First-principles data

Calculations on an oxygen vacancy defect neighboring a silicon-for-yttrium substitution in C-type Y2O3 (charge -3, C1 symmetry, local vibrational mode: the only one, mainly a stretch of O-Si) with PBEsol at r2SCAN's lattice (remark: its lab check passed, but had no case like this) yield a harmonic wavenumber ν̃ of 693 cm⁻¹.

Calculations on the Ia-3 phase of In2O3 with titanium incorporated at 1.56% of its indium sites (4.8×10²⁰ dopants per cm³) (periodically repeated neutral dopants, site with 6 O neighbors and point symmetry 2, r2SCAN lattice constants of the pristine host, no SOC) with TASK on r2SCAN geometries (remark: the same calculation in HSE06 missed its lab check; another form is close in energy, and other methods may prefer it) yield a calculated doped-minus-undoped band gap difference using the host-like band edges of 0.017 eV.